Simulation summary

Compound & Symmetry & Case & Method & Work function [eV] \\
\hline
Heusler Ni$_{2}$NbAl & - & (111)-oriented surface, ISPIN = 1 & r2SCAN & 4.6 \\
monoclinic SrCu$_{4}$Zn$_{2}$ & P2$_{1}$/c, monoclinic & (100)-oriented surface & r2SCAN & 3.2 \\
tetragonal WGe$_{2}$ & I4/mmm, tetragonal & (110)-oriented surface & r2SCAN & 4.3 \\
monoclinic TiTaB$_{2}$ & P2$_{1}$/m, monoclinic & (11$\bar{1}$)-oriented surface & r2SCAN & 4.7 \\
ScGa2 & Imma & (001) surface & r2SCAN & 3.3 \\
trigonal Ba$_{6}$HfTe$_{4}$S$_{6}$ & P$\bar{3}$, trigonal & (10$\bar{1}$0)-oriented surface & r2SCAN+rVV10 & 3.7 \\
cubic VWTc$_{2}$ & Fm$\bar{3}$m, cubic & (311)-oriented surface & r2SCAN & 4.0 \\
tetragonal FeNi$_{2}$ & I4$_{1}$/amd, tetragonal & (114)-oriented surface & r2SCAN & 4.7 \\
LiAu2Tl & Pmma & (001) surface & r2SCAN & 3.6 \\
monoclinic Mn$_{2}$GeSi & P2$_{1}$, monoclinic & (101)-oriented surface & r2SCAN & 4.8 \\
tetragonal Sc$_{4}$Ru$_{2}$ZnAl & P4/mmm, tetragonal & (103)-oriented surface & r2SCAN & 3.5 \\
trigonal Ti$_{2}$NbTe$_{6}$ & P$\bar{3}$1m, trigonal & (0001)-oriented surface & r2SCAN+rVV10 & 4.9 \\
hexagonal ScHf$_{3}$B$_{8}$ & P6/mmm, hexagonal & (20$\bar{2}$1)-oriented surface & r2SCAN & 4.1 \\
tetragonal HfTaCo & P4/mbm, tetragonal & (310)-oriented surface, ISPIN = 1 & r2SCAN & 4.0 \\
BaCaSi4 & I-4m2 & (112) surface & r2SCAN & 3.4 \\
tetragonal In$_{4}$GeTe$_{5}$ & I4/m, tetragonal & (310)-oriented surface & r2SCAN+rVV10 & 4.5 \\
hexagonal BaGe$_{3}$ & P6$_{3}$/mmc, hexagonal & (10$\bar{1}$2)-oriented surface & r2SCAN & 3.6 \\
Nb2NiTe6 & C2/m & (001) surface, no spin & r2SCAN+rVV10 & 5.1 \\
cubic WMoTc$_{2}$ & Fm$\bar{3}$m, cubic & (110)-oriented surface & r2SCAN & 4.7 \\
cubic Li$_{2}$AgAu & Fm$\bar{3}$m, cubic & (331)-oriented surface & PBEsol & 3.5 \\
cubic ScTiOs$_{2}$ & Fm$\bar{3}$m, cubic & (221)-oriented surface & PBEsol & 4.0 \\
tetragonal W$_{2}$B & I4/mcm, tetragonal & (103)-oriented surface & r2SCAN & 4.7 \\
monoclinic Po$_{5}$Te$_{4}$I & C2/m, monoclinic & (201)-oriented surface & r2SCAN+rVV10 & 4.9 \\
tetragonal Pt$_{5}$SiSb & P4/mmm, tetragonal & (001)-oriented surface & r2SCAN & 4.6 \\
rhombohedral W$_{2}$B$_{3}$ & R$\bar{3}$m, rhombohedral & (10$\bar{1}$7)-oriented surface & r2SCAN+rVV10 & 4.5 \\
cubic Al$_{3}$Si & Pm$\bar{3}$m, cubic & (111)-oriented surface & PBEsol & 4.1 \\
hexagonal PtBe$_{4}$Al & P6$_{3}$mc, hexagonal & (11$\bar{2}$0)-oriented surface & r2SCAN & 4.3 \\
Ru$_4$PrB$_4$ & P4$_2$/n & (100) facet & LDA & 3.7 \\
trigonal Hg$_{2}$Sn & P$\bar{3}$m1, trigonal & (01$\bar{1}$4)-oriented surface & r2SCAN+rVV10 & 4.3 \\
tetragonal Li$_{3}$Pt$_{2}$In$_{3}$ & P$\bar{4}$m2, tetragonal & (111)-oriented surface & r2SCAN & 3.4 \\
PbMg$_2$N & Cmcm & (010) facet & r2SCAN & 4.3 \\
monoclinic TiFe$_{2}$BeSi$_{2}$ & C2/m, monoclinic & (001)-oriented surface & r2SCAN & 4.4 \\